First-principles data

PBEsol ΔSCF on r2SCAN+rVV10 geometries run on clean NiAl(110), F atom (bonded to Al of the surface; one of 2 alike) of reacted ClF3 (split into Cl (on Al and Ni) and 3 × F (on Al)), coverage 1.08 per nm² (remark: not checked against measurements; other products may be lower) finished: core-level F 1s binding-energy shift (relative to F bonded to Cl in gaseous ClF3, the mean over its unlike such atoms, after adding the adsorbate-free surface's work function) = -4.98 eV
r2SCAN ΔSCF on r2SCAN+rVV10 geometries run on bare Si(100), with buckled dimers (p(2×2)), F atom (bonded to Si of the surface; one of 2 alike) of reacted octafluorocyclobutane (split into C4F6 (with no bond to the surface) and 2 × F (on Si)), coverage 0.85 per nm² (remark: not checked against measurements; other products may be lower) finished: core-level F 1s binding-energy shift (relative to F bonded to C in gaseous C4F8) = -4.28 eV, initial-state part of the F 1s shift (relative to F bonded to C in gaseous C4F8) = -1.89 eV, final-state (screening) part of the F 1s shift (relative to F bonded to C in gaseous C4F8) = -2.39 eV
PBEsol ΔSCF on r2SCAN+rVV10 geometries run on (101) face of alpha-cristobalite (SiO2) bearing 4.9 silicon-bonded CH3 groups per square nanometer, F atom (bonded to Si of the surface) of reacted NF3 (split into CH3F2N (with CH3 from the slab, with no bond to the surface) and F (on Si)), coverage 0.61 per nm² (remark: not checked against measurements; other products may be lower) finished: core-level F 1s binding-energy shift (relative to F bonded to N in gaseous NF3) = -3.28 eV
RPBE ΔSCF on r2SCAN+rVV10 geometries run on fully oxygen-covered TiN(111), with the O adatoms extending the N sublattice and a third of them carrying H, F atom (bonded to Mo; F-Mo 1.84 Å) of intact adsorbed MoF6, coverage 1.08 per nm² (remark: not checked against measurements; an idealized termination; may be in another magnetic state; a bond of the surface opens) finished: core-level F 1s binding-energy shift (relative to F bonded to Mo in gaseous MoF6, after adding the adsorbate-free surface's work function) = -5.30 eV
RPBE ΔSCF on r2SCAN+rVV10 geometries run on clean, distorted cubic TaN(100) surface, F atom (bonded to Ta of the surface; one of 2 alike) of reacted XeF2 (split into Xe (on Ta) and 2 × F (on Ta)), coverage 0.65 per nm² (remark: not checked against measurements; the thin slab distorts; the surface is metastable, as it has a lower form; the slab is probably too thin, so it may be 0.4 eV off; other products may be lower) finished: core-level F 1s binding-energy shift (relative to F bonded to Xe in gaseous XeF2, after adding the adsorbate-free surface's work function) = -3.82 eV
HSE06 ΔSCF on r2SCAN+rVV10 geometries run on amorphous HfO2 with 6.7 OH per nm², F atom (in C2F3O2; bonded to C; one of 3 alike) of reacted CF3COOH (split into C2F3O2 (on Hf) and H (on O)), coverage 0.84 per nm² (remark: not checked against measurements; one small patch, and a learned potential made the glass; other products may be lower) finished: core-level F 1s binding-energy shift (relative to F bonded to C in gaseous CF3COOH) = -1.35 eV
r2SCAN ΔSCF on r2SCAN+rVV10 geometries run on (111)-oriented CoSi2 with a bare surface ending in the atomic planes Si, Co, Si, F atom (bonded to Si of the surface; one of 2 alike) of reacted MoF6 (split into F4Mo (on Co and Si) and 2 × F (on Si)), coverage 0.91 per nm² (remark: not checked against measurements; other products may be lower) finished: core-level F 1s binding-energy shift (relative to F bonded to Mo in gaseous MoF6, after adding the adsorbate-free surface's work function) = -3.17 eV, initial-state part of the F 1s shift (relative to F bonded to Mo in gaseous MoF6, after adding the adsorbate-free surface's work function) = -1.30 eV, final-state (screening) part of the F 1s shift (relative to F bonded to Mo in gaseous MoF6, after adding the adsorbate-free surface's work function) = -1.87 eV
PBEsol ΔSCF on r2SCAN+rVV10 geometries run on bare (010) surface of NiSi (space group Pnma, b < a and b < c), F atom (bonded to Si of the surface) of reacted CH2F2 (split into CH2F (on Si) and F (on Si)), coverage 0.89 per nm² (remark: not checked against measurements; the thin slab distorts; the surface is metastable, as it has a lower form; other products may be lower) finished: core-level F 1s binding-energy shift (relative to F bonded to C in gaseous CH2F2, after adding the adsorbate-free surface's work function) = -3.91 eV
RPBE ΔSCF on r2SCAN+rVV10 geometries run on Rh(111) (clean surface), F atom (bonded to C; one of 3 alike) of intact adsorbed CF3, coverage 1.01 per nm² (remark: not checked against measurements) finished: core-level F 1s binding-energy shift (relative to F bonded to H in gaseous HF, after adding the adsorbate-free surface's work function) = -3.64 eV
r2SCAN ΔSCF on r2SCAN+rVV10 geometries run on amorphous Al2O3 surface at a coverage of 7.2 OH per nm², F atom (bonded to Ta, and to Al of the surface) of intact adsorbed TaF5, coverage 0.90 per nm² (remark: not checked against measurements; one small patch, and a learned potential made the glass; the surface is metastable, as it has a lower form; a bond of the surface opens) finished: core-level F 1s binding-energy shift (relative to F bonded to Ta in gaseous TaF5, 1.88 Å from its heavy neighbour) = -2.34 eV, initial-state part of the F 1s shift (relative to F bonded to Ta in gaseous TaF5, 1.88 Å from its heavy neighbour) = -1.62 eV, final-state (screening) part of the F 1s shift (relative to F bonded to Ta in gaseous TaF5, 1.88 Å from its heavy neighbour) = -0.72 eV
r2SCAN ΔSCF on r2SCAN+rVV10 geometries run on Cu(111) (clean surface), F atom (bonded to Ta; F-Ta 1.84 Å) of intact adsorbed TaF5, coverage 1.14 per nm² (remark: not checked against measurements; a charge-transfer final state, so the main line may lie higher) finished: core-level F 1s binding-energy shift (relative to F bonded to Ta in gaseous TaF5, 1.84 Å from its heavy neighbour, after adding the adsorbate-free surface's work function) = -2.95 eV, final-state (screening) part of the F 1s shift (relative to F bonded to Ta in gaseous TaF5, 1.84 Å from its heavy neighbour, after adding the adsorbate-free surface's work function) = -2.44 eV
PBEsol ΔSCF on r2SCAN+rVV10 geometries run on bare Co(0001), F atom (in F5Mo; bonded to Mo, and to Co of the surface; F-Mo 1.94 Å, F-surface Co 2.10 Å; one of 2 alike) of reacted MoF6 (split into F5Mo (on Co) and F (on Co)), coverage 1.19 per nm² (remark: not checked against measurements; other products may be lower) finished: core-level F 1s binding-energy shift (relative to F bonded to Mo in gaseous MoF6, after adding the adsorbate-free surface's work function) = -3.75 eV
r2SCAN ΔSCF run on HfSiO4 (space group I41/amd), F on O's site next to interstitial H, charge 0, atom: F with 1 Si at 2.10 Å, 2 Hf at 2.17 to 2.25 Å and 6 O at 2.35 to 2.72 Å, part of the defect (remark: such values missed their lab check, which had only other elements) finished: core-level F 1s binding-energy shift (relative to F on O's site at charge +1) = -3.08 eV, initial-state part of the F 1s shift (relative to F on O's site at charge +1) = -2.58 eV, final-state (screening) part of the F 1s shift (relative to F on O's site at charge +1) = -0.50 eV
r2SCAN ΔSCF run on β-gallium oxide, oxygen-site carbon next to oxygen-site fluorine, charge -1, on the O site with 4 Ga at 1.87 to 2.07 Å and the O site with 3 Ga at 1.84 to 1.94 Å, atom: F with 3 Ga at 1.84 to 2.36 Å, part of the defect (remark: such values missed their lab check, which had only other elements) finished: core-level F 1s binding-energy shift (relative to F on O's site at charge +1) = -1.51 eV, initial-state part of the F 1s shift (relative to F on O's site at charge +1) = -1.52 eV, final-state (screening) part of the F 1s shift (relative to F on O's site at charge +1) = 0.01 eV
PBEsol ΔSCF on r2SCAN+rVV10 geometries run on clean a-InGaZnO4 slab, F atom (bonded to Mo, and to Ga of the surface) of intact adsorbed MoF6, coverage 0.86 per nm² (remark: not checked against measurements; one small patch, and a learned potential made the glass; partly dissociated, with a bond stretched by over 18%; a bond of the surface opens) finished: core-level F 1s binding-energy shift (relative to F bonded to Mo in gaseous MoF6) = -1.87 eV
r2SCAN ΔSCF on r2SCAN+rVV10 geometries run on clean AlN(10-10), F atom (bonded to Al of the surface; F-surface Al 1.66 Å) of reacted NF3 (split into N (on N) and 3 × F (on Al)), coverage 1.08 per nm² (remark: not checked against measurements; other products may be lower) finished: core-level F 1s binding-energy shift (relative to F bonded to N in gaseous NF3) = -6.40 eV, initial-state part of the F 1s shift (relative to F bonded to N in gaseous NF3) = -5.28 eV, final-state (screening) part of the F 1s shift (relative to F bonded to N in gaseous NF3) = -1.12 eV